transition-state theory on optB88-vdW//r2SCAN+rVV10 gives the reaction O-H* + MoCl5 → O-MoCl4* + HCl at a full inhibitor layer of bis(dimethylamino)dimethylsilane (bound by SiMe2(NMe2)2 + H* → SiC4H12N* + C2H7N; 2.0 per nm²), less one molecule per cell, on amorphous MoO3 with 4.1 OH per nm² (a model of molybdenum's native oxide) (1.46 nm² cell, gas at 10 Pa) (remark: not checked against measurements; from a constrained structure, not a true saddle; one patch of a glass that a learned potential made; the reference layer relaxed to a lower form; the top may be a constrained point on the way into the layer; with estimated vibrations) an Arrhenius activation energy for reaction from the adsorbed state (400 °C) of 0.43 eV, a log k (base 10, k in s⁻¹) for the surface reaction from the adsorbed state at 400 °C of 10.0, a log10 of the rate constant of the reverse reaction in s⁻¹ at 400 °C of 11.8 and a log10 of the reactive uptake coefficient at 400 °C of 0.0.